Computed values

KLiPdAs2 (space group Cmcm) | r2SCAN+rVV10 | magnetic moment 0.00 μB per atom
ZrNb (space group P4/mmm, no. 123) | PBEsol, at 300 K with vibrations | volume at 300 K with vibrations by PBEsol 19.95 Å³ per atom
Fe3RuN (space group Pm-3m, no. 221) | r²SCAN | largest atomic moment 2.74 μB | magnetisation 2.13 T | size of the spin polarisation at Fermi level 72 % | lead of parallel spins over the best other order 40 meV per magnetic atom
Pd2BiSb (space group P-6m2, no. 187) | GGA-PBEsol | formation energy -0.38 eV per atom
MgRh4Ir4 (space group I4/mmm, no. 139) | r²SCAN | magnetic moment 0.00 μB per atom
Li2SiS3 (space group Cmc21, no. 36) | r²SCAN | hole mass in the heaviest direction 2.98 mₑ | holes' distance to the next band at their edge 0.02 eV | electrons' least distance to the next band, among the states near their edge 0.25 eV | holes' least distance to the next band, among the states near their edge 0.00 eV
Mn4FeNi (space group P4/mmm, no. 123) | r²SCAN | root-mean-square Fermi velocity 3.11 10⁵ m/s
AgIn2S3Br (space group Imm2) | r²SCAN | density 5.05 g/cm³ | energy above competing phases 0 meV/atom | cohesive energy 3.26 eV/atom
LiSc(CN2)2 (space group C2/m, no. 12) | GGA-PBEsol | density 2.45 g/cm³
Rh2O3(II)-type alumina | HSE06 | theoretical least direct gap 7.50 eV; vs lab value: Al2O3 (hR10, R-3c): band gap 8.7 eV (ceramic, >99% purity)
Sr2Cd2I (space group P63/mmc, no. 194) | GGA-PBEsol | resistivity at 300 K of a square wire 8 nm wide 36.8 μΩ cm
YAuS2 (space group R-3m, no. 166) | r²SCAN | theoretical least direct gap 2.82 eV
LuSeCl (space group P21/m, no. 11) | PBE, of the electrons alone | refractive index 1.933 | birefringence 0.503
LiBa4Ta3O12 (space group R3m) | GGA-PBEsol | density 7.82 g/cm³
ScZr (space group Pm-3m, no. 221) | r²SCAN (remark: the magnetic order is undecided) | largest atomic moment 0.37 μB | magnetisation 0.00 T | size of the spin polarisation at Fermi level 0.0 % | lead of parallel spins over the best other order -1 meV per magnetic atom
HgBeF2 (space group Fd-3m) | HSE06+D3 | magnetic moment 0.00 μB per atom
La2ZnNiO6 (space group R-3, no. 148) | r²SCAN | formation energy -2.55 eV per atom
SbTe2 (space group P-3m1) | GGA-PBEsol | volume 30.7 Å³ per atom
thallium molybdate (Tl2MoO4) (space group C2, no. 5) | r²SCAN | formation energy -1.68 eV per atom
MgAl2Te4 (space group R-3m, no. 166) | r2SCAN, averaged at 300 K | mean hole mass 1.71 mₑ
LiMgGa (space group P-62m, no. 189), wavelength: 350, thickness: 10 | PBEsol, from the optical spectrum | plasma energy of the free electrons 4.94 eV
Al4O2(BO4)(BO3) (space group Cmc21, no. 36), temperature: 300, bands: hse06, carriers: holes, doping: 19 | AMSET (r2SCAN's bands fitted to HSE06's, with spin-orbit coupling) | mobility of holes at 300 K by AMSET 7 cm²/(V s) | mobility of holes at 300 K by AMSET along the second-best axis 6 cm²/(V s) | share of polar phonons in the pure crystal's scattering of holes at 300 K 82 % | rate at which polar phonons scatter holes in the pure crystal at 300 K 49.2 per ps | mobility with 10¹⁹ holes per cm³ at 300 K by AMSET 4 cm²/(V s) | conductivity with 10¹⁹ holes per cm³ at 300 K by AMSET 6 S/cm
SrHgGeSe4 (space group Ama2, no. 40) | r2SCAN+rVV10 | density-of-states mass of the electrons 0.48 mₑ | electron mass in the lightest direction 0.40 mₑ | electron mass in the heaviest direction 0.72 mₑ | electrons' distance to the next band at their edge 1.03 eV | density-of-states mass of the holes 0.84 mₑ | hole mass in the lightest direction 0.32 mₑ
NbBO4 (space group I41/a, no. 88) | r²SCAN | density 5.68 g/cm³ | cohesive energy 6.60 eV/atom; vs lab value: NbBO4 (zircon type, I41/amd): density 5.27 g/cm³ (X-ray density)
LuGa2 (space group Imma, no. 74) | anisotropic Eliashberg theory in PBEsol | superconducting temperature by anisotropic Eliashberg theory 0.3 K
Nd2InGe2 (space group P4/mbm, no. 127) | r²SCAN | density 7.36 g/cm³ | energy above competing phases -26 meV/atom | states at Fermi level 0.41 per eV per atom
Ba2CaLaSb3 (space group Cc, no. 9) | r2SCAN+rVV10 | free path beyond which half of the heat is carried at 300 K by the Boltzmann equation in r2SCAN 16.8 nm | mean lattice thermal conductivity with one isotope of each element at 300 K by the Boltzmann equation in r2SCAN 1.13 W/(m K) | share of the heat-carrying phonons' scattering that is by four-phonon collisions at 300 K by the Boltzmann equation in r2SCAN 7 % | lattice thermal conductivity in its best direction at 300 K by the Boltzmann equation in r2SCAN 1.22 W/(m K)
KScTe2 (space group R3m, no. 160) | r2SCAN+rVV10 | magnetic moment 0.00 μB per atom
lithium metaphosphate (LiPO3) (space group Cc, no. 9) | r²SCAN | magnetic moment 0.00 μB per atom
Li3BiBr6 (space group P31m, no. 157) | HSE06 | theoretical least direct gap 4.23 eV
lithium borocarbide (LiBC) (space group P63/mmc, no. 194) | LDA | depth of absorption at 30.4 nm by TDDFT 41.9 nm | depth of absorption at 58.4 nm by TDDFT 9.5 nm | reflectance at 30.4 nm by TDDFT 0.63 % | reflectance at 58.4 nm by TDDFT 18.2 %
Th5BBi3 (space group P63/mcm, no. 193) | r2SCAN+rVV10 | volume 28.4 Å³ per atom